DFT results

A boron interstitial (B_i) in RuZr3O [Cmcm, orthorhombic] was studied in DFT-r2SCAN, where its binding energy of one added B atom equals -0.24 eV, its volume that one added B atom takes up equals 9.3 Å³ and its change of the cell's net moment with one B atom added equals 0.00 μB. A boron interstitial (B_i) in orthorhombic MgSiN2 was studied in DFT-r2SCAN (remark: with the framework broken), where its binding energy of one added B atom equals -5.19 eV. Within DFT-r2SCAN, a boron interstitial (B_i) in PdNi7Si8 [P-1, triclinic] is found to have a binding energy of one added B atom of -2.15 eV, a volume that one added B atom takes up of 10.0 Å³ and a change of the cell's net moment with one B atom added of 0.00 μB. Within DFT-r2SCAN, a boron interstitial (B_i) in Ti4ZnN3 [P6_3/mmc, hexagonal] is found to have a binding energy of one added B atom of 0.96 eV, a volume that one added B atom takes up of -2.9 Å³ and a change of the cell's net moment with one B atom added of 0.00 μB. Interstitial B in Sc5WRu6 [Cmmm] was studied in DFT-r2SCAN, where its binding energy of one added B atom equals -0.60 eV, its volume that one added B atom takes up equals 12.7 Å³ and its change of the cell's net moment with one B atom added equals 0.00 μB. Within DFT-r2SCAN, a boron interstitial (B_i) in Zr3O [R-3c, rhombohedral] is found to have a binding energy of one added B atom of 0.45 eV, a volume that one added B atom takes up of 7.3 Å³ and a change of the cell's net moment with one B atom added of 0.00 μB. Interstitial B in Nd3SbTe2 [Immm] was studied in r2SCAN+rVV10 (remark: 4f moments left out), where its binding energy of one added B atom equals -2.20 eV, its volume that one added B atom takes up equals 6.9 Å³ and its change of the cell's net moment with one B atom added equals 0.00 μB. Within DFT-r2SCAN, a boron interstitial (B_i) in TiHf12N7 [R-3, rhombohedral] is found to have a binding energy of one added B atom of 1.78 eV, a volume that one added B atom takes up of 6.3 Å³ and a change of the cell's net moment with one B atom added of 0.00 μB. Within DFT-r2SCAN, a boron interstitial (B_i) in Zr5HfC6 [C2/m, monoclinic] is found to have a binding energy of one added B atom of -2.45 eV, a volume that one added B atom takes up of 7.4 Å³ and a change of the cell's net moment with one B atom added of 0.00 μB. A boron interstitial (B_i) in VTiC [I-42d, tetragonal] was studied in DFT-r2SCAN, where its binding energy of one added B atom equals 0.35 eV, its volume that one added B atom takes up equals 3.2 Å³ and its change of the cell's net moment with one B atom added equals 0.00 μB. Within DFT-r2SCAN, a boron interstitial (B_i) in GaTi3C2 [P6_3/mmc, hexagonal] is found to have a binding energy of one added B atom of -0.49 eV, a volume that one added B atom takes up of -0.9 Å³ and a change of the cell's net moment with one B atom added of 0.00 μB. A boron interstitial (B_i) in RhTi3N [Cmcm, orthorhombic] was studied in DFT-r2SCAN, where its binding energy of one added B atom equals -0.70 eV, its volume that one added B atom takes up equals 9.4 Å³ and its change of the cell's net moment with one B atom added equals 0.00 μB. A boron interstitial (B_i) in Y5Gd3O12 [P1, triclinic] was studied in DFT-r2SCAN, where its binding energy of one added B atom equals -3.31 eV, its volume that one added B atom takes up equals 7.1 Å³ and its change of the cell's net moment with one B atom added equals -1 μB. Within DFT-r2SCAN, a boron interstitial (B_i) in GaV4C3 [P6_3/mmc, hexagonal] (remark: with one C atom pushed out of its site) is found to have a binding energy of one added B atom of -2.56 eV and a volume that one added B atom takes up of 7.4 Å³. A boron interstitial (B_i) in InTe5 [Cm, monoclinic] was studied in r2SCAN+rVV10 (remark: with the framework broken), where its binding energy of one added B atom equals -0.53 eV. Within DFT-r2SCAN, a boron interstitial (B_i) in GeSiS4 [I-4, tetragonal] (remark: with the framework broken) is found to have a binding energy of one added B atom of -1.53 eV. A boron interstitial (B_i) in GdCa2O3 [P-3m1, trigonal] was studied in DFT-r2SCAN (remark: with one O atom pushed out of its site), where its binding energy of one added B atom equals -2.23 eV and its volume that one added B atom takes up equals 22.7 Å³. Within r2SCAN+rVV10, a boron interstitial (B_i) in Cu3SbTe4 [I-42m, tetragonal] is found to have a binding energy of one added B atom of -2.04 eV, a volume that one added B atom takes up of 8.2 Å³ and a change of the cell's net moment with one B atom added of 0.00 μB. Within DFT-r2SCAN, a boron interstitial (B_i) in AgPt8 [P-31m, trigonal] is found to have a binding energy of one added B atom of 0.76 eV, a volume that one added B atom takes up of 9.4 Å³ and a change of the cell's net moment with one B atom added of 0.00 μB. Within DFT-r2SCAN, a boron interstitial (B_i) in AlFe4Si3 [P4/mmm, tetragonal] is found to have a binding energy of one added B atom of -2.79 eV, a volume that one added B atom takes up of 10.5 Å³ and a change of the cell's net moment with one B atom added of 0.00 μB. Within DFT-r2SCAN, a boron interstitial (B_i) in CoP3 [Im-3, cubic] (remark: with the framework broken) is found to have a binding energy of one added B atom of -2.18 eV. Within DFT-r2SCAN, a boron interstitial (B_i) in VTi5C5 [C2/m, monoclinic] is found to have a binding energy of one added B atom of 0.77 eV, a volume that one added B atom takes up of 3.6 Å³ and a change of the cell's net moment with one B atom added of 0.00 μB. A boron interstitial (B_i) in HfY4N5 [I4/m, tetragonal] was studied in DFT-r2SCAN, where its binding energy of one added B atom equals -2.51 eV, its volume that one added B atom takes up equals 17.4 Å³ and its change of the cell's net moment with one B atom added equals 0.00 μB. A native boron interstitial (B_i) in IrB [P-6m2, hexagonal] was studied in DFT-r2SCAN (remark: with the framework broken), where its binding energy of one added B atom equals -1.70 eV. A boron interstitial (B_i) in PbTe3 [P4/mmm, tetragonal] was studied in r2SCAN+rVV10, where its binding energy of one added B atom equals -1.19 eV, its volume that one added B atom takes up equals 74.7 Å³ and its change of the cell's net moment with one B atom added equals 0.00 μB. Within DFT-r2SCAN, interstitial B in ZrAl4C4 [P-3m1] is found to have a binding energy of one added B atom of 0.36 eV, a volume that one added B atom takes up of 1.1 Å³ and a change of the cell's net moment with one B atom added of 0.00 μB. A boron interstitial (B_i) in CdHgTeSe [R3m, rhombohedral] was studied in r2SCAN+rVV10, where its binding energy of one added B atom equals -2.35 eV, its volume that one added B atom takes up equals 5.3 Å³ and its change of the cell's net moment with one B atom added equals 0.00 μB. Within DFT-r2SCAN, a native boron interstitial (B_i) in o-Fe3B is found to have a binding energy of one added B atom of -1.08 eV, a volume that one added B atom takes up of 6.0 Å³ and a change of the cell's net moment with one B atom added of -0.95 μB. Within DFT-r2SCAN, a boron interstitial (B_i) in Pt10Zr7 [Cmce, orthorhombic] is found to have a binding energy of one added B atom of -0.41 eV, a volume that one added B atom takes up of 8.4 Å³ and a change of the cell's net moment with one B atom added of 0.00 μB. Within DFT-r2SCAN, a boron interstitial (B_i) in Al2Pt3Ir [Pmma, orthorhombic] is found to have a binding energy of one added B atom of -0.36 eV, a volume that one added B atom takes up of 11.8 Å³ and a change of the cell's net moment with one B atom added of 0.00 μB. A boron interstitial (B_i) in TiSc3N4 [Cmmm, orthorhombic] was studied in DFT-r2SCAN, where its binding energy of one added B atom equals -3.36 eV, its volume that one added B atom takes up equals 9.6 Å³ and its change of the cell's net moment with one B atom added equals 0.00 μB. A boron interstitial (B_i) in RhSr2O3 [Immm, orthorhombic] was studied in DFT-r2SCAN (remark: sensitive to the k-mesh, may include the filling of a band), where its binding energy of one added B atom equals 0.04 eV.